Computed values

## aluminum selenide (Cmc2_1), (310) facet
r²SCAN results
surface energy: 0.40 J m⁻²

## K3SbO (Cm), (001) facet
r²SCAN+rVV10 results
remark: may be polar
surface energy: 0.34 J m⁻²